According to transition-state theory on r2SCAN+rVV10, a single Hf adatom on monolayer WSe2 (remark: this method missed its lab check on barriers; the adatom is metastable, as it's lower once it enters or rearranges the surface) has a hopping rate per path in the easiest direction at 25 °C of 300 s⁻¹, a hopping rate per path in the easiest direction at 100 °C of 35000 s⁻¹, a hopping rate per path in the easiest direction at 250 °C of 8e+06 s⁻¹ and a hopping rate per path in the easiest direction at 400 °C of 1.6e+08 s⁻¹.

At the transition-state theory on HSE06-D3(BJ)//r2SCAN+rVV10 level, the reaction SiH2Cl2(g) → SiH2Cl* + Cl* (dissociative adsorption; SiH2Cl goes to the Ge atom and Cl to the Ga atom) at the two atoms of one dimer (bare Ge and bare Ga) on otherwise H-saturated Ge(001)(2×1) (surface supercell of 2.56 nm²) (remark: r2SCAN+rVV10 missed its lab check on barriers) shows a log10 of the number of barrier crossings per second per free site from the gas at 1 Torr, 300 °C of 1.4, a log10 of the number of barrier crossings per second per free site from the gas at 1 Torr, 400 °C of 1.4, a log10 of the number of barrier crossings per second per free site from the gas at 1 Torr, 500 °C of 1.5, a log10 of the rate constant in s⁻¹ from the adsorbed state at 300 °C of 7.0, a log10 of the rate constant in s⁻¹ from the adsorbed state at 400 °C of 7.8 and a log10 of the rate constant in s⁻¹ from the adsorbed state at 500 °C of 8.4.

According to PBEsol ΔSCF on r2SCAN+rVV10 geometries, a C atom (bonded to N and 3 C; one of 2 alike) of intact adsorbed SiH2(NHtBu)2 on Ru(0001) with 1 ML of H in fcc sites (adsorbed at an areal density of 0.63/nm²) (remark: not checked against measurements; at best metastable, as a reacted form is lower; a charge-transfer final state, so the main line may lie higher) has a core-level C 1s binding-energy shift (relative to C bonded to N and 3 C in gaseous SiH2(NHtBu)2, after adding the adsorbate-free surface's work function) of -0.40 eV.

According to r2SCAN+rVV10, a three-coordinated Si dangling-bond site (all three neighbours O) near the interface of SiO2 on a Si(001) substrate, interface model 3 (3.6 Å into the amorphous SiO2 from interface 2, total charge 0, reaction: Si-H + NH3 → Si-NH2 + H2) (remark: one path at one site in one model; the reactants have a lower arrangement; the products have a lower arrangement; not checked against measurements) has an EFS − EIS of -0.30 eV.

According to HISS, near-interface Si_Hf in an a-HfO2/a-In3GaZn2O8 stack (0.2 Å into the amorphous In3GaZn2O8 from interface 1, at a site bonded to 6 O, Fermi level at the VBM of amorphous In3GaZn2O8, against Si and hcp Hf) (remark: one site in one model; not converged with the cell's size; a hybrid's energy for a metal is a doubtful reference; not checked against measurements) has a ΔHf (q = +2) of -0.05 eV.

According to rev-vdW-DF2//r2SCAN+rVV10, the removal of one surface atom as SiCl(g) on initially bare 4H-SiC(11-20) after adsorption of 1.9 Cl per nm² (cell area 1.07 nm²) (remark: not checked against measurements; an upper bound) has a lowest removal energy found among the sites, with any ligands supplied by the surface of 5.16 eV.

At the LAK on r2SCAN geometries level, an O atom (bonded to 4 Zn; 3.93 Å from the defect) at interstitial H (charge -1; as a hydroxyl; nearest metals Zn at 2.3 Å, Zn at 2.4 Å, Ga at 2.6 Å, Zn at 2.6 Å and In at 3.0 Å) in amorphous phase of In-Ga-Zn-O with 1:3:6 cation stoichiometry (remark: such values missed their lab check; a learned potential made the glass; metals trap two of the electrons, and in HSE06 such forms are almost never as stable as charge +1; includes a lasting rearrangement of the glass; the sign means little, as η is near 1) shows an oxygen-17 quadrupolar coupling C_Q of -1.50 MHz.

At the ωB97X-D3(BJ) level, gaseous YCl2(NiPr2) (name: dichloro(diisopropylamido)yttrium) shows a ZPVE of 5.359 eV.

According to PBEsol on HSE06 geometries, Hf on Al's site next to S on N's site in wurtzite AlN (P63mc) (charge 0, spin 1, about C3v symmetry, nucleus: Al with 4 N at 1.84 to 1.91 Å, 3.2 Å from the atom with the most spin, mean of 6 alike) (remark: the isotropic part lacks core polarization) has an isotropic hyperfine parameter a for ²⁷Al of 3.81 MHz and a ²⁷Al anisotropic hyperfine constant b (A∥ = a + 2b) of -0.65 MHz.

At the rev-vdW-DF2 level, the reaction Si3H8* → SiH3SiH2* + SiH3* on Co/Si-terminated CoSi(100) precovered with 2.6 acac per nm² (1.56 nm² cell, acac: acetylacetonate) (remark: this method missed its lab check on clean surfaces' barriers) shows a reverse activation barrier from the separately adsorbed products of 0.77 eV and an ETS relative to the gas-phase reactant of -0.48 eV.

At the level of a mean-field microkinetic model on rev-vdW-DF2 (worse than guessing on published processes), thermal ALD of TaSi2 on Si-terminated TaSi2(10-12) from TaH3Cp2, then SiH2I2 (doses: 10 Pa for 2 s then 100 Pa for 10 s, with 5 s purges) (remark: this model missed its lab check; the model has no sink for the precursor's carbon, so any that stays limits growth; saturation is unsure, as dense layers rebuild the surface; no growth of TaSi2, with solid SiC favoured; that may be false, as this functional puts deposition too far uphill) shows a net growth per cycle (GPC) of Si at 100 °C of 0.00 atoms/nm², a net growth per cycle (GPC) of Ta at 100 °C of 0.00 atoms/nm², a net growth per cycle (GPC) of Si at 200 °C of 0.00 atoms/nm², a net growth per cycle (GPC) of Ta at 200 °C of 0.00 atoms/nm², a net growth per cycle (GPC) of Si at 300 °C of 0.00 atoms/nm² and a net growth per cycle (GPC) of Ta at 300 °C of 0.00 atoms/nm².

According to r2SCAN+rVV10, the band of the twist of SiH2 bonded to C and Si (mixed with the bend of SiH bonded to two Ge and Si; rock of CH3 bonded to Si; one mode per cell) at the reacting site after the step SiH3CH3(g) → SiH2CH3* + H* (at the two atoms of one dimer (bare Si and bare Si)) on adsorbate-free Si0.25Ge0.75(001)-2×1 (simulation cell of 2.5 nm²) (remark: not checked against measurements; the product may have lower forms) has an IIR per cell (E ⊥ surface) of 0.0 km/mol.

According to ωB97M-V/C-PCM//B3LYP-D4, the aqueous cleavage of the Si-O bond of Si(OH)3-OGe(OH)3 (a cluster model of SiGe's oxide) by F⁻ with NH4⁺ (1 M pre-complexed etchant, +3 explicit H2O, associative route) (remark: this method missed its lab check) has a Gibbs energy change ΔG for forming the prereaction complex from the separated reactants at 25 °C of -2.4 kJ/mol, a Gibbs free energy of the first transition state (Si-F bond formation) relative to the separated reactants at 25 °C of 32.4 kJ/mol, a ΔGIM relative to the sum of the isolated reactants (adduct intermediate, T = 25 °C) of 1.7 kJ/mol, a Gibbs free energy of TS2 (Si–O bond cleavage) relative to the separated reactants at 25 °C of 46.0 kJ/mol and a ΔGPC relative to isolated reactants (T = 25 °C) of 14.0 kJ/mol.

According to PBEsol ΔSCF on r2SCAN+rVV10 geometries, a C atom (bonded to 3 H and C; one of 4 alike) of intact adsorbed SiH3(NiPr2) on dried a-SiO2 with strained, exposed Si atoms and 1.4 free OH groups per nm² (adsorbed at an areal density of 0.69/nm²) (remark: not checked against measurements; one small patch, and a learned potential made the glass; the surface is metastable, as it has a lower form; at best metastable, as a reacted form is lower) has a C 1s core-level shift (CLS) from the line of C with bonds to 3 H and to C in gas-phase SiH3(NiPr2) of 0.15 eV.

According to r²SCAN, osmium diffusion by exchange with a vacancy in orthorhombic Ni2 Si1 (Pnma, orthorhombic) (substitutional on the Ni site, paired with a Ni vacancy, b < a < c setting) has a net atomic charge of Os from Bader analysis, lowest-energy state of -1.02 e, a m_Os, lowest-energy state of 0 Bohr magnetons, a defect relaxation volume in the ground state of 0.0 Å³, a shortest Os-Si distance in the lowest-energy state of 2.42 Å and a shortest Os-Ni distance in the lowest-energy state of 2.57 Å.

At the transition-state theory on RPBE with PBEsol's prefactor level, an individual Ag atom on the (0001) surface of Zr (remark: the same calculation in r2SCAN+rVV10 missed its lab check on barriers; the program warned about an electronic state; the slab's magnetism may be an artefact; only a scale, as the barrier is under 3 kT) shows a hopping rate per path in the easiest direction at 25 °C of 1.2e+11 s⁻¹, a hopping rate per path in the easiest direction at 100 °C of 2e+11 s⁻¹, a hopping rate per path in the easiest direction at 250 °C of 3.4e+11 s⁻¹ and a hopping rate per path in the easiest direction at 400 °C of 4.7e+11 s⁻¹.

According to PBEsol on r2SCAN geometries, an interstitial Ti in OSG (SiCOH) (a quarter of bridging linkages CH2) (q = +3 e, Fermi level in mid-gap, arithmetic mean over the global-minimum sites of the cells) (remark: not checked against measurements; the glass is a bond-switching model) has an E_sol (ref. bulk Ti) of 5.97 eV and a solution energy relative to an isolated Ti atom of 0.14 eV.

At the B3LYP-D4/C-PCM with no outer waters level, Mn(C3H3O4)(H2O)4⁺ (aq) (octahedral, sextet, ligand bound by 2 carboxyl O, protonated at carboxyl O; ligand, in any protonation state: malonate) shows a Mn–O(carboxy) bond length, shortest of 2.100 Å, a longest Mn–O coordination bond length to a carboxyl donor atom of 2.225 Å, a r_min(Mn–O_water) of 2.215 Å and a longest Mn–O(H2O) bond of 2.233 Å.

At the harmonic transition-state theory on optB88-vdW//rev-vdW-DF2 level, the reaction Ni(tmeda)(CH3)Cl* + H* → Ni(tmeda)Cl* + CH4* on Al-terminated NiAl(100) (tmeda: tetramethylethylenediamine) (remark: the same calculation in rev-vdW-DF2 missed its lab check on barriers; a bond is so stretched that an adsorbate may be little more than its pieces) shows a common logarithm of the rate constant of the forward reaction in s⁻¹ per site, at 200 °C and unit coverages of -1.5, a common logarithm of the rate constant of the forward reaction in s⁻¹ per site, at 300 °C and unit coverages of 0.8 and a common logarithm of the rate constant of the forward reaction in s⁻¹ per site, at 400 °C and unit coverages of 2.3.

According to GGA-PBEsol, the band of the bend of OH bonded to Hf (one mode per cell) at the reacting site before the step O-H* + SiCl4 → O-SiCl3* + HCl on hydroxylated m-HfO2(-111) (2.3 terminal OH and 2.3 μ-OH per nm²) (simulation cell of 1.3 nm²) (remark: not checked against measurements; rough, from few k-points) has an absolute IR intensity A per cell (E ∥ surface, both directions summed) of 74 km/mol.

According to HSE, a near-interface V_P at the Al2O3/InP(001) interface, In-terminated (1.9 Å into the InP from interface 2, the lower cation-terminated (001) face of InP against Al2O3, at a site bonded to 4 In) (remark: one site in one model; shallow levels aren't counted; the defect moves or rebonds away from this site; includes a wider rearrangement of the stack) has a stable charge state q at EF = EV (InP) of 3 e and a charge state with the lowest formation energy for EF at the CBM of InP of 1 e.

At the r²SCAN level, an In atom (bonded to 6 O; to 5 O without the defect; 2.98 Å from the defect) at an O vacancy holding two H (charge +2; as one H on metal and a hydroxyl; the missing O was bonded to 3 In and 1 Ga; nearest metals Ga at 1.8 Å, In at 2.2 Å, In at 2.5 Å, In at 2.8 Å and In at 3.6 Å) in amorphous phase of In-Ga-Zn-O with 10:1:1 cation stoichiometry (remark: such values missed their lab check, which had only other elements; a learned potential made the glass; includes a lasting rearrangement of the glass; the sign means little, as η is near 1) shows a ¹¹⁵In nuclear quadrupole coupling constant (C_Q) of -202 MHz and an asymmetry parameter η of the electric field gradient tensor of 0.91.

According to HSE, the Cd(Ga)–Ga(i) pair in Ga1 N1 (charge +1, spin 1/2, about Cs symmetry, nucleus: N with 3 Ga at 1.90 to 1.92 Å and 1 Cd at 2.21 Å, 2.73 Å from the atom with the most spin, mean of 2 alike) (remark: this charge is never the stable one) has a smallest-magnitude principal value of the ¹⁴N hyperfine tensor of 35.7 MHz, a ¹⁴N HFC principal value Aii (second largest in magnitude) of 35.7 MHz, a principal ¹⁴N hyperfine coupling constant of largest magnitude of 51.2 MHz and a part of the ¹⁴N hyperfine constant a_iso due to core-electron spin polarization of -4.58 MHz.

At the r2SCAN+rVV10 level, the removal of one surface atom as NH3(g) on HF-exposed β-Si3N4(10-10) with 4.5 NH2/nm² and 4.5 NH/nm², after 4.5 HF/nm² had adsorbed (cell area 1.32 nm²) (remark: not checked against measurements; an upper bound) shows a lowest removal energy found among the sites, with any ligands supplied by the surface of 0.52 eV.

According to r2SCAN+rVV10, a single Al adatom on Au(111) under 1.5% of biaxial tension has an E(hcp) − E(fcc) of -0.002 eV.

At the RPBE ΔSCF on r2SCAN+rVV10 geometries level, an N atom (bonded to H, C and Si) of intact adsorbed SiH2(NHtBu)2 on bare Cu(111) (coverage 0.67 per nm²) (remark: not checked against measurements) shows a core-level N 1s binding-energy shift (relative to N bonded to H, C and Si in gaseous SiH2(NHtBu)2, after adding the adsorbate-free surface's work function) of -0.59 eV.

According to ωB97M(2) with measured sublimation enthalpies, the reaction Co(iPr-amd)2(g) + 17/10 SiH4(g) → Co(s) + 17/10 SiH3N(C(CH3)(NCH(CH3)2))(CH(CH3)2)(g) + 1/4 CH3CH2CH3(g) + 3/5 HCN(g) + 21/20 CH4(g) (iPr-amd: N,N'-diisopropylacetamidinate) (remark: the same calculation in ωB97M-V missed its lab check) has a ΔH_rxn(298 K) of -1.38 eV.

According to r2SCAN-D4//ωB97X-D3(BJ), the gas-phase dissociation Pt(CO)3(py) → Pt(CO)2(py) + CO (py: pyridine) (remark: not checked against measurements) has a 0 K bond dissociation energy of 0.89 eV.

At the r2SCAN+rVV10 level, the band of the symmetric Si-C stretch of CH3 bonded to Si (mixed with the Al-O stretch of O bonded to Al and Si; one mode per cell) at the reacting site after the step O-H* + SiMe3(NMe2) → O-SiMe3* + HNMe2 on a-Al2O3 with 7.2 surface OH sites per nm² (simulation cell of 1.1 nm²) (remark: one small patch, and a learned potential made the glass; the product may have lower forms) shows an average length of the bonds undergoing the stretching vibration of 1.873 Å, a bond-parallel Cartesian force constant k∥ between the two bonded atoms of 14.4 eV/Å² and a proportion of the band due to the named motion of 53 %.

At the RPBE on rescaled r2SCAN geometries level, a self-supporting film (orientation (100), thickness 1.06 nm) of cubic N1 Ti1 (Fm-3m, cubic) (slab of 5 atomic layers, ordered H adlayer (5.6 atoms/nm²) on the top surface, 300 K, transport along [001]) (remark: not checked against measurements) shows a G_ball/W (ΔEF = -0.2 eV) of 12.3 G₀/nm, a G_ball/W (ΔEF = -0.1 eV) of 12.8 G₀/nm, a G_ball/W (ΔEF = +0.1 eV) of 14.7 G₀/nm and a G_ball/W (ΔEF = +0.2 eV) of 15.2 G₀/nm.

At the HSE06 on r2SCAN geometries level, an O atom (bonded to 3 In and 1 Ga; 2.56 Å from the defect) at an O vacancy holding two H (charge +2; as one H on metal and a hydroxyl; the missing O was bonded to 4 In; nearest metals In at 2.1 Å, In at 2.2 Å, In at 2.5 Å, In at 2.6 Å and Ga at 3.6 Å) in a-In-Ga-O (cation ratio In:Ga = 2:1) (remark: such values missed their lab check; a learned potential made the glass; the sign means little, as η is near 1) shows an oxygen-17 quadrupolar coupling C_Q of 2.10 MHz.

According to TASK, an O vacancy with added F near the interface of monoclinic HfO2(001) on amorphous SiO2 (2.0 Å into the amorphous SiO2 from interface 1) (remark: one site in one model; a metastable level in HSE06; the passivant doesn't stay bonded at the defect; the same calculation in HSE06 missed its lab check) has an Et − EV (0/-1, m-HfO2) of 2.63 eV.